{"formula": "InNbO4", "sg": "P-4m2", "xc": "r²SCAN", "electron effective mass [electron masses]": 0.74}
{"formula": "orthorhombic NbPb2ScO6", "sg": "Amm2, orthorhombic", "xc": "TPSS", "remark": "doubtful", "electron effective mass [electron masses]": 0.96}
{"formula": "tetragonal GaSc2YN4", "sg": "I4/mmm, tetragonal", "xc": "GGA-PBEsol", "electron effective mass [electron masses]": 0.27}
{"formula": "trigonal ZnMgSSe", "sg": "P3m1, trigonal", "case": "on the lattice of CdZnSSe", "xc": "r2SCAN+rVV10", "electron effective mass [electron masses]": 0.20}
{"formula": "trigonal ordered ZnSe0.5Te0.5", "sg": "P3m1, trigonal", "xc": "GGA-PBE", "electron effective mass [electron masses]": 0.08}
{"formula": "cubic double perovskite BiBa2SbO6", "case": "-1% uniaxial strain along [111]", "xc": "GGA-PBE", "remark": "doubtful", "electron effective mass [electron masses]": 0.31}
{"formula": "cubic NaAsF6", "sg": "Fm-3m, cubic", "xc": "DFT-LDA", "electron effective mass [electron masses]": 0.84}
{"formula": "Tl3ClBr2", "sg": "P-6m2", "xc": "GGA-PBEsol", "electron effective mass [electron masses]": 0.24}
{"formula": "Sb2OTe2", "case": "nanosheet, +1.5% biaxial strain in its plane", "xc": "PBE+D3(BJ)", "electron effective mass [electron masses]": 0.84}
{"formula": "tetragonal NbTaSc2O8", "sg": "I-4, tetragonal", "case": "-2% biaxial strain in the (001) plane", "xc": "r2SCAN+D3(BJ)-ATM", "electron effective mass [electron masses]": 2.72}
{"formula": "rhombohedral ordered Ge0.2Si0.8", "sg": "R3m, rhombohedral", "case": "+1% biaxial strain in the (10-10) plane", "xc": "mBJ", "electron effective mass [electron masses]": 0.30}
{"formula": "trigonal SnVSrBaO6", "sg": "P3m1, trigonal", "xc": "PBE+U", "remark": "doubtful", "electron effective mass [electron masses]": 2.96}